NaCl-type tin monoarsenide; r²SCAN (remark: not checked against measurements); Sharvin conductance per unit area through the (001) plane 0.689 ×10¹⁵ S/m²; Sharvin conductance per unit area through the (110) plane 0.792 ×10¹⁵ S/m²; Sharvin conductance per unit area through the (111) plane 0.838 ×10¹⁵ S/m²; ⟨G/A⟩ in the ballistic limit, averaged over all plane normals 0.779 ×10¹⁵ S/m²
h-BN (monolayer, free-standing), defect: F_N; dielectric-dependent range-separated hybrid r2SCAN (remark: the conduction band edge is a weakly bound state; such values missed their lab check); (+1/+2) level's depth below the conduction band minimum 6.54 eV; (0/+1) level's depth below the conduction band minimum 6.41 eV; (-1/0) level's depth below the conduction band minimum 0.99 eV
Si0.5Ge0.5(100)-(2×1) with the dangling bond of each dimer atom saturated by one H, reaction Si-H* + SiHCl3 → Si-Cl* + SiH2Cl2, supercell area of 1.22 nm²; optB88-vdW//r2SCAN+rVV10 (remark: not checked against measurements; one random arrangement of the alloy); energy of the adsorbed products relative to the separated reactants -0.40 eV; overall reaction energy, separated reactants to separated products -0.07 eV; desorption energy of the gaseous by-product 0.33 eV
borosilicate glass with four B for every 15 Si, containing one interstitial Co atom, EF at midgap; r2SCAN+rVV10 on r2SCAN geometries (remark: not checked against measurements; the glass is a bond-switching model); preferred charge state 1 e
the gas-phase reaction Bi(iBu)Cl2 → BiCl2 + iBu; a collision-limit estimate on CCSD(T)//PBE0-D3(BJ) (remark: not checked against measurements); upper-bound log10 k(p→∞) at 200 °C, with k in s⁻¹ -3.6; upper-bound log10 k(p→∞) at 300 °C, with k in s⁻¹ 0.5; upper-bound log10 k(p→∞) at 400 °C, with k in s⁻¹ 3.4
cluster of 2 cobalt atoms on an octahedrally coordinated (1T) PtSe2 monolayer, most stable cluster geometry obtained, surface reaction not included; HSE06+D3(BJ)//r2SCAN+rVV10 (remark: the same calculation in r2SCAN+rVV10 missed its lab check; rests on an intact structure that is metastable against reacting with the surface); Eb/n relative to isolated gas-phase atoms (positive = bound) 1.79 eV
the gas-phase dissociation GeH2(OMe) → GeH2 + OCH3; CCSD(T)//ωB97X-D3(BJ) (remark: not checked against measurements); ΔE_diss(0 K) 2.66 eV
the gas-phase reaction [ZrPh4]2 → 2 ZrPh4; a collision-limit estimate on ωB97M-V//PBE0-D3(BJ) (remark: not checked against measurements); upper-bound log10 k(p→∞) at 200 °C, with k in s⁻¹ 11.7
Pt_2 cluster on graphene, most stable cluster geometry obtained, surface reaction not included; GGA-PBEsol (remark: the same calculation in r2SCAN+rVV10 missed its lab check); binding energy per atom relative to isolated adatoms (positive = bound) 0.65 eV; energy to remove one atom from the cluster as an isolated adatom 1.30 eV; E/atom above the bulk metal 3.65 eV
amorphous In-Ga-Zn oxide (In:Ga:Zn = 2:2:1), O atom (bonded to 2 Ga and 1 Zn; 3.75 Å from the defect) at interstitial H (charge -1; as H on metal; nearest metals Zn at 1.9 Å, In at 1.9 Å, In at 2.1 Å, In at 3.2 Å and In at 3.3 Å); r²SCAN (remark: such values missed their lab check; a learned potential made the glass; usually not the lowest form at this charge); nuclear quadrupole coupling constant C_Q of ¹⁷O 6.08 MHz; asymmetry parameter of the nuclear quadrupole interaction 0.61
RuO adsorbed on Ru(0001) already carrying 5.9 I adatoms per square nanometre, A = 1.02 nm²; RPBE//rev-vdW-DF2 (remark: the same calculation in rev-vdW-DF2 missed its lab check on clean surfaces); formation energy w.r.t. Ru(s) + H2O(g) + H2(g) 1.84 eV; shift in adsorption energy vs. the clean surface (positive if weaker) 0.64 eV
Ru + Xe system (two neutral atoms in free space), lowest-energy state found, with respect to the isolated atoms; scalar-relativistic CCSD(T) (remark: not checked against measurements; less sure, as one determinant describes the pair poorly); interaction energy at a separation of 0.7 Å 1099.7 eV
amorphous SiO2 with 4.1 OH per nm², bis(cyclopentadienyl)dihydridomolybdenum adsorbed on a full inhibitor layer of bis(dimethylamino)dimethylsilane (bound by SiMe2(NMe2)2 + H* → SiC4H12N* + C2H7N; 2.1 per nm²), less one molecule per cell,, 1.45 nm² cell, gas at 10 Pa; transition-state theory on ωB97M-V//r2SCAN+rVV10 (remark: not checked against measurements; one patch of a glass that a learned potential made; the reference layer relaxed to a lower form; the slab has a lower form; with estimated vibrations); base-10 logarithm of the equilibrium fractional coverage of the intact adsorbate at 250 °C, without reactions -5.5
gas-phase dissociation AlMe(SMe) → Al(SMe) + CH3; PBE0-D3(BJ)//ωB97X-D3(BJ) (remark: not checked against measurements); ΔE_diss(0 K) 1.82 eV
amorphous mixed oxide of indium, gallium and zinc in the atomic proportions 2:1:3, O atom (bonded to 2 In, 1 Ga and 1 Zn; 3.61 Å from the defect) at interstitial H (charge +1; as a hydroxyl; nearest metals Ga at 2.4 Å, In at 2.6 Å, In at 2.7 Å, In at 2.8 Å and In at 3.1 Å); r²SCAN (remark: not checked against measurements; a learned potential made the glass; without the cell's charged background, about 0.2 eV higher per unit of positive charge; with the core hole its sign may differ); initial-state O 1s core-level binding energy shift relative to the O average in the defect-free film 0.20 eV; defect-induced initial-state shift in the O 1s binding energy of the same atom 0.23 eV
amorphous mixed oxide of indium, gallium and zinc in the atomic proportions 4:1:1, In atom (neighbours O at 2.06, 2.14, 2.14, 2.25 and 2.27 Å; H at 1.95 Å; nearest metal In at 3.20 Å; 1.95 Å from the defect) at an O vacancy holding two H (charge 0; as two H on metals; the missing O was bonded to 3 In and 1 Zn; nearest metals In at 2.1 Å, In at 2.1 Å, In at 2.1 Å, In at 3.3 Å and In at 3.8 Å); r²SCAN (remark: not checked against measurements; a learned potential made the glass; includes a lasting rearrangement of the glass; with the core hole its sign may differ); initial-state In 1s core-level binding energy shift relative to the In average in the defect-free film -0.44 eV; defect-induced initial-state shift in the In 1s binding energy of the same atom 0.36 eV
amorphous form of Ga2O3, Ga atom (neighbours O at 1.87, 1.88 and 1.97 Å; H at 1.57 Å; nearest metal Ga at 3.07 Å; 1.57 Å from the defect) at interstitial H (charge -1; as H on metal; nearest metals Ga at 1.6 Å, Ga at 2.2 Å, Ga at 2.5 Å, Ga at 2.6 Å and Ga at 3.2 Å); LAK on r2SCAN geometries (remark: such values missed their lab check; a learned potential made the glass; usually not the lowest form at this charge; includes a lasting rearrangement of the glass); ⁷¹Ga quadrupolar coupling constant C_Q 24.8 MHz; asymmetry parameter of the nuclear quadrupole interaction 0.06
non-crystalline InGaZnO4 formed by cooling at 3 kelvin per picosecond, O atom (bonded to 1 Ga and 3 Zn; 2.31 Å from the defect) at an O vacancy (charge +2; the missing O was bonded to 1 In, 1 Ga and 2 Zn; nearest metals Zn at 2.1 Å, Zn at 2.2 Å, Ga at 2.2 Å, In at 2.3 Å and Ga at 2.9 Å); r²SCAN (remark: such values missed their lab check; a learned potential made the glass); nuclear quadrupole coupling constant C_Q of ¹⁷O 3.37 MHz; asymmetry parameter of the nuclear quadrupole interaction 0.80
single Cu impurity atom in glassy SiOₓ with x = 1.75, EF at midgap; PBEsol on r2SCAN geometries (remark: not checked against measurements; the glass is a bond-switching model); preferred charge state 1 e
WN (Pm-3m), Ru on W's site; r²SCAN (remark: not checked against measurements); solution energy of Ru relative to bulk Ru and bulk W 1.39 eV
HfO2-covered Ge(001), Ge atom (bonded to 1 H at 1.52 Å and 3 Ge at 2.43 to 2.48 Å; 0.6 Å into the Ge from the interface) in a stack; HSE06 ΔSCF (remark: atoms' shifts narrowly missed their lab check; one small model of the interface); Ge 2p BE shift (reference: mean Ge⁰ peak position inside the Ge layer) -0.34 eV
bare RuAl(110), surface Ru atom (bonded to H, 6 Al and 4 Ru, and to C of the adsorbate; 0.1 Å above the adsorbate-free surface's top heavy atom) beside reacted SiMe3F (split into C2H6FSi (on Ru) and CH3 (on Ru)), coverage 1.00 per nm²; r2SCAN+rVV10 (remark: other products may be lower); Ru-H bond distance 1.81 Å; minimum bond distance r_min(Ru–Al) 2.56 Å; maximum bond distance r_max(Ru–Al) 2.66 Å; shortest Ru–Ru bond 2.85 Å; largest bonded Ru–Ru distance 3.03 Å; ruthenium–carbon bond distance to the adsorbate 2.29 Å
nickel monoaluminide (Pm-3m, No. 221), Fe in solid solution, rich conditions defined by equilibrium with the elemental solids or by vacancy formation energies falling to zero, other intermetallic or compound phases disregarded; RPBE on r2SCAN geometries (remark: the same calculation in r2SCAN missed its lab check); activation energy for Al-vacancy-mediated diffusion at equilibrium under Ni-rich conditions, referenced to the most stable site 2.79 eV; activation energy for Al-vacancy-mediated diffusion at equilibrium under Al-rich conditions, referenced to the most stable site 5.29 eV
gas-phase ion-pair process e⁻ + IrO(OH) → IrO⁺ + OH⁻ + e⁻; CCSD(T)//ωB97X-D3(BJ) (remark: not checked against measurements; some of this molecule's thresholds have a large triples correction); thermochemical threshold Eth(0 K) 12.27 eV